## MoSnO4 (P213)
r²SCAN results
volume per atom: 16.4 Å³ per atom

## NaIrS2 (P-3m1)
HSE results
computed energy gap: 2.23 eV

## MgAg$_{2}$GeSe$_{4}$ (I$\bar{4}$2m, #121)
DFT-LDA results
remark: doubtful: the gap is so narrow that the bands may be crossed or inverted
computed energy gap: 0.03 eV

## rhombohedral RbK2LaBr6 (R3), lattice fixed to that of RbK2LaI6
GGA-PBEsol results
remark: without LO-TO splitting
maximum zone-center phonon frequency (no LO-TO splitting): 146 cm-1

## Y$_{3}$Sb$_{2}$Se (P$\bar{3}$m1, #164)
PET-OMat-S (machine-learned potential) results
elastic constant C$_{44}$: 51.40 GPa
Poisson's ratio from the Hill-averaged bulk and shear moduli: 0.266
polycrystalline longitudinal sound velocity: 4.303 km/s
transverse sound velocity v$_{t}$ of the polycrystalline aggregate: 2.429 km/s
elastic-constant Debye temperature T$_{D}$: 265.2 K

## Sn$_{7}$Se$_{2}$Te$_{5}$ (C2/m, #12)
GGA-PBEsol results
bulk modulus B: 48 GPa

## NbW$_{2}$ intermetallic (Cmme, #67)
r²SCAN results
e-ph coupling constant: 0.276
conduction-electron mean free path at 300 K: 14.47 nm

## BaSrC2O6 (Pm)
WC results
harmonic mean of the directional hole effective masses: 2.297 m_e

## PtPdIn intermetallic (C2/m, #12)
v2-sregTM results
computed energy gap: 0.00 eV

## Ga$_{3}$Al$_{3}$P$_{5}$As (P3m1, #156)
PET-MAD-S 1.6 (machine-learned potential) results
formation energy per atom: -0.60 eV/atom

## 4H-SiC (P63mc), -1% biaxial strain in the (11-20) plane
MEAM (force field) results
E(ε) − E(0): 3.239 meV/atom
average in-plane stress (tensile positive): -5.054 GPa

## copper zinc bromide Cu$_{2}$ZnBr$_{4}$ (I$\bar{4}$2m, #121)
GFN1-xTB (tight binding) results
bulk modulus B: 19 GPa